- Co3Al2B2 (#65), (061)-oriented surface, B termination above Co: r2SCAN meta-GGA moment within spheres of topmost atoms (Co) 1.12 μB
- Ag2Zn2F7 (#227), (110)-oriented surface, a half-occupied layer of F termination above a half-occupied layer of AgZn, a half-occupied layer of F and AgZnF3: r2SCAN meta-GGA moment within spheres of topmost atoms (Ag) 0.14 μB
- Sc5IrIn4 (P4/mmm), (105) surface, ending in Sc over Sc3IrIn4: r2SCAN meta-GGA moment within spheres of topmost atoms (Sc) 0.00 μB
- ScCo2 (#227), (100)-oriented surface, a half-occupied layer of Co termination above Sc: r2SCAN meta-GGA moment within spheres of topmost atoms (Co) 1.77 μB, moment within spheres of topmost atoms (Sc) 0.45 μB